Calculated properties

## C6H12PON3 [R3m]
r2SCAN+rVV10 results
field gradient Vzz (N): -10.9 ×10²¹ V/m²
field gradient's asymmetry (N): 0.19
quadrupole coupling size (N): 5.38 MHz
highest NQR line (N): 4.29 MHz

## VO2 [P-1]
r2SCAN+U results
mean Bader charge (V): 2.16 e
mean Bader charge (O): -1.08 e

## PdCoSr2O6 [P-1]
r2SCAN+U results
mean Bader basin volume (Sr): 16.0 Å³
mean Bader basin volume (Co): 6.9 Å³
mean Bader basin volume (Pd): 10.7 Å³
mean Bader basin volume (O): 12.3 Å³

## Sc2Ba3O5Se [P4/mmm]
r2SCAN results
electron mass (in the ab plane): 0.85 m_e
electron mass (along c): 0.42 m_e

## Tc2NiCsO8 [P-1]
r2SCAN+U results
field gradient Vzz (Cs): 3.29 ×10²¹ V/m²
field gradient's asymmetry (Cs): 0.88
quadrupole coupling size (Cs): 0.273 MHz
highest NQR line (Cs): 0.054 MHz
field gradient Vzz (Ni): 2.07 ×10²¹ V/m²
field gradient's asymmetry (Ni): 0.42

## SnPuLiCl6 [P-31c]
r2SCAN+U results
site moments (Pu): 4.72 μB

## Ba3Ga2H6P6O18 [R-3]
HSE06 results
calculated band gap: 7.05 eV

## RhAgSn4 [I4/mcm]
r2SCAN results
nearest neighbours (Rh–Sn): 2.84 Å
nearest neighbours (Rh–Ag): 2.89 Å

## C12H2F8N2 [P2_1/c]
r2SCAN+rVV10 results
mean Bader basin volume (C): 8.5 Å³
mean Bader basin volume (H): 5.1 Å³
mean Bader basin volume (N): 12.6 Å³
mean Bader basin volume (F): 14.7 Å³

## BiB4O9H3 [P-1]
r2SCAN+rVV10 results
energy of formation: -2.05 eV/atom

## Zn3RaCs2F12 [R-3m]
r2SCAN results
net moment: 0.11 μB/atom

## CaIn2Bi2 [Cmcm]
r2SCAN+rVV10 results
states at the Fermi level: 0.42 per eV per atom